Calculated properties

- monoclinic HfO2 (P21/c), Ti on Hf's site next to interstitial N, net spin 0 μB at charge +3 and 1 μB at charge +2, in a metastable form at charge +2: HISS + one-dimensional multiphonon theory with HSE06 coupling (remark: it has rearranged away from the named sites; other routes probably dominate; depends on where the coupling is taken; such values missed their lab check badly, and real capture can be far faster) electron capture cross-section σn at room temperature via direct multiphonon emission, defect charge q = +3 before capture 1.4e-22 cm²
- the reaction Al(dmap)I2* → AlI2* + dmap* on Al-terminated Ni2Al3(10-11), dmap: 1-dimethylamino-2-propoxide: optB88-vdW//rev-vdW-DF2 (remark: this method puts whole depositions too far uphill) ΔEr (each adsorbed species calculated separately) -0.35 eV
- the aqueous cleavage of the Si-O bond of SiF3-OHf(OH)3 (a cluster model of a silicate of Hf) by water (helped by H3PO4), 3 further explicit waters, etchant at 1 mol/L, associative path: PBE0-D3(BJ)/SMD//B3LYP-D4 (remark: this method missed its lab check; includes the metal's uptake of water; the metal may hold too few waters; forms with a further bridge, which can be much lower, were left out) free energy of the pre-reaction complex with respect to the isolated reactants at 25 °C -37.0 kJ mol⁻¹, ΔG_TS1 vs. isolated reactants (Si–O bond making plus 2 H transfers, T = 25 °C) -18.1 kJ mol⁻¹, Gibbs free energy of the first intermediate (adduct) relative to the separated reactants at 25 °C -41.6 kJ mol⁻¹, Gibbs free energy of the second intermediate (adduct) relative to the separated reactants at 25 °C -21.8 kJ mol⁻¹, TS3 free energy referenced to the free reactants (Si-O bond making, 25 °C) -4.6 kJ mol⁻¹, ΔG(INT3, adduct) vs. separated reactants at 25 °C -24.2 kJ mol⁻¹
- the reaction Ru(C2H5)Cp(CO)2* → Ru(C2H5)(CO)2* + (Cp)* on Ru(0001) precovered with 3.1 C2H5 per nm², 1.59 nm² cell: harmonic transition-state theory on r2SCAN+rVV10//rev-vdW-DF2 (remark: the same calculation in rev-vdW-DF2 missed its lab check on clean surfaces' barriers; the barrier may be too high, as the path starts above the reactants' lowest state; the path may rise further; any barrier to entering the layer is left out; only an estimate, as no saddle converged; may be too fast, as any rise to the separated fragments isn't counted) log10 of the reactive sticking coefficient at 300 °C, neglecting site blocking by the layer 0.0
- amorphous In-Zn oxide (In:Zn = 1:3), O atom (bonded to 1 In and 3 Zn at 1.96 to 2.22 Å), defect-free, quenched sample 5: r2SCAN with semicore states (remark: such values missed their lab check; a learned potential made the glass; the sign means little, as η is near 1) ¹⁷O C_Q -1.80 MHz
- product complex of the gas-phase ligand exchange Ni(tmeda)Cl2 + Al(C2H5)3 → Ni(tmeda)(C2H5)Cl + Al(C2H5)2Cl, triplet; tmeda: tetramethylethylenediamine: ωB97X-D3(BJ) distance between the Ni and Cl atoms whose bond is broken in the reaction 2.52 angstrom, MBO of the Ni–Cl bond that breaks in the reaction 0.31, distance between the Al and C atoms whose bond is broken in the reaction 4.47 angstrom, MBO of the Al–C bond that breaks in the reaction 0.00, Ni–C distance (bond formed in the reaction) 2.01 angstrom, Mayer bond order of the new Ni–C bond made by the reaction 0.90
- gaseous Si(SiH3)F2, name: difluoro(silyl)silicon: binary-encounter-Bethe (BEB) theory on Hartree-Fock orbitals with an ωB97M-V threshold (remark: this method missed its lab check) maximum total electron-impact ionization cross section 8.47 Å²
- β-Si3N4(0001) with 6.0 OH and 6.0 NH per nm², band of the antisymmetric deformation of CH3 bonded to N (mixed with the umbrella of CH3 bonded to N; 12 modes per cell) at the reacting site after the step O-H* + Hf(NMe2)4 → O-Hf(NMe2)3* + HNMe2, 1.5 nm² cell: PBEsol (remark: not checked against measurements; the product may have lower forms; rough, from few k-points) IIR per cell (in-plane, x + y) 66 km/mol
- amorphous In-Zn oxide (In:Zn = 1:1), O atom (bonded to 3 In and 1 Zn; 3.60 Å from the defect) at an O vacancy (charge 0; the missing O was bonded to 3 In; nearest metals In at 2.0 Å, In at 2.3 Å, In at 2.6 Å, Zn at 3.2 Å and Zn at 3.3 Å): HSE06 on r2SCAN geometries (remark: such values missed their lab check; a learned potential made the glass; it may ionize in a larger cell) ¹⁷O C_Q 2.93 MHz
- bare Cu2O (111) substrate, surface Cu atom (bonded to O, and to C, O and Mo of the adsorbate; 0.7 Å below the adsorbate-free surface's top heavy atom) beside intact adsorbed Mo(CO)6, adsorbate coverage of 0.81 per nm²: r2SCAN ΔSCF on r2SCAN+rVV10 geometries (remark: its lab check passed, but had no case like this; another termination may be more stable; the surface is metastable, as it has a lower form; partly dissociated, with a bond stretched by over 18%; includes a rearrangement of the slab; a bond of the surface opens; less sure for a transition metal in a compound) Cu 2p3/2 CLS relative to the substrate component 0.68 eV, ΔBE_initial(Cu 2p3/2) vs. substrate peak 0.54 eV, screening component of the substrate-referenced copper 2p3/2 binding-energy shift 0.14 eV
- reaction CO* → C* + O* on Si-terminated ZrSi2(021) (axes c < a < b): r2SCAN+rVV10//rev-vdW-DF2 (remark: the same calculation in rev-vdW-DF2 missed its lab check) activation energy (Ea) relative to the adsorbed reactant state 0.95 eV, TS energy vs. gas-phase reactant -0.18 eV
- a single Zn adatom on Rh(100): PBEsol (remark: the same calculation in r2SCAN+rVV10 missed its lab check on metal adatoms) energy change on adsorbing an isolated atom on the surface (negative if bound) -2.574 eV
- Cl on O's site in amorphous In-Ga-Zn oxide (In:Ga:Zn = 4:2:3), at an O site originally bonded to Ga at 1.82 Å, Zn at 1.97 Å, Zn at 2.02 Å, In at 2.26 Å: r2SCAN (remark: a learned potential made the glass; not checked against measurements; one site in one model; includes a lasting rearrangement of the glass) Fermi level, counted upwards from the conduction band minimum, at which the ion takes two electrons and parts into a neutral O vacancy and a distant ion (charge +1) 0.43 eV
- Zn2SnO4 (P4122) doped to 1.5×10²¹ cm⁻³ with W on the Sn sublattice (12.5% of sites), without spin-orbit coupling, periodic arrangement of neutral dopant atoms, undoped bulk r2SCAN cell dimensions: TASK on r2SCAN geometries (remark: not checked against measurements) average minority-spin W d-level energy in the conduction band above the valence-band edge 5.64 eV, E_min − E_VBM of the minority-spin W d level in the conduction band 5.21 eV, highest energy of the minority-spin W d-like states in the conduction band above the top of the valence band 6.29 eV, minority-spin W d-level occupancy in the CB 0.0 %, W site projection of the spin-minority W d-derived conduction-band state 54 %
- corundum (Al2O3), complex of a Mg substitutional on Al and a Mg substitutional on Al, charge +1, spin 3/2, about C1 symmetry, nucleus: Mg with 6 O at 1.90 to 2.28 Å, part of the defect, 2.01 Å from the atom with the most spin: DD-PBE0 on HSE06 geometries (remark: the ground state is unsure) magnesium-25 quadrupole coupling constant eQV_zz/h -8.58 MHz, atomic spin population (Voronoi partitioning) 0.003 electrons
- threefold-coordinated N with a dangling bond (bonded to three Ga) near the Al2SiO5/GaN(0001) interface, 1.1 Å into the GaN from interface 2, the N face, (000-1), of GaN against Al2SiO5, total charge 0, reaction: N• + H2 → N-H + H: HISS (remark: one path at one site in one model; not checked against measurements) reaction energy at infinite separation of reactants and products -0.35 eV